Simulation summary

When a single Mo adatom on 1 ML pseudomorphic Pt/Ru(0001) is calculated with transition-state theory on r²SCAN+rVV10 (remark: not checked against measurements; the added element's arrangement is assumed; only a scale, as the barrier is under 3 kT), the rate per path of hopping in the easiest direction (250 °C) is 1.2e+11 s⁻¹ and the rate per path of hopping in the easiest direction (400 °C) is 2.2e+11 s⁻¹.
We ran transition-state theory on RPBE with r²SCAN+rVV10's prefactor on a single Ru adatom on Cu(100) with 0.25 ML Si substituted into the top layer (remark: not checked against measurements; the adatom is metastable, as it's lower once it enters or rearranges the surface; functionals disagree on its spin; the added element's arrangement is assumed) and found that its rate per path of hopping in the easiest direction (25 °C) is 7.6e-11 s⁻¹, its rate per path of hopping in the easiest direction (100 °C) is 2.8e-06 s⁻¹, its rate per path of hopping in the easiest direction (250 °C) is 0.46 s⁻¹ and its rate per path of hopping in the easiest direction (400 °C) is 350 s⁻¹.
We ran transition-state theory on r²SCAN+rVV10 with RPBE's prefactor on Cu/Co(0001) (single adatom, 3% biaxial tensile strain) (remark: not checked against measurements; only a scale, as the barrier is under 3 kT) and found that its rate per path of hopping in the easiest direction (25 °C) is 9.7e+10 s⁻¹, its rate per path of hopping in the easiest direction (100 °C) is 1.7e+11 s⁻¹, its rate per path of hopping in the easiest direction (250 °C) is 3.3e+11 s⁻¹ and its rate per path of hopping in the easiest direction (400 °C) is 4.8e+11 s⁻¹.
When a copper adatom on molybdenum (100) is calculated with transition-state theory on r²SCAN+rVV10 with PBEsol's prefactor (remark: this method missed its lab check on barriers; the slab's magnetism may be an artefact), the rate per path of hopping in the easiest direction (25 °C) is 0.46 s⁻¹, the rate per path of hopping in the easiest direction (100 °C) is 180 s⁻¹, the rate per path of hopping in the easiest direction (250 °C) is 170000 s⁻¹ and the rate per path of hopping in the easiest direction (400 °C) is 7.6e+06 s⁻¹.
We ran transition-state theory on r²SCAN+rVV10 on a carbon adatom on tantalum (110) (remark: this method missed its lab check on barriers; the saddle lies beneath the surface) and found that its rate per path of hopping in the easiest direction (25 °C) is 3.4e-16 s⁻¹, its rate per path of hopping in the easiest direction (100 °C) is 1.8e-10 s⁻¹, its rate per path of hopping in the easiest direction (250 °C) is 0.00064 s⁻¹ and its rate per path of hopping in the easiest direction (400 °C) is 2.7 s⁻¹.
When a single iridium adatom on iridium (111) with titanium on a quarter of the top-layer lattice sites is calculated with transition-state theory on r²SCAN+rVV10 (remark: not checked against measurements; the added element's arrangement is assumed), the rate per path of hopping in the easiest direction (25 °C) is 700000 s⁻¹, the rate per path of hopping in the easiest direction (100 °C) is 1.4e+07 s⁻¹, the rate per path of hopping in the easiest direction (250 °C) is 4.3e+08 s⁻¹ and the rate per path of hopping in the easiest direction (400 °C) is 2.8e+09 s⁻¹.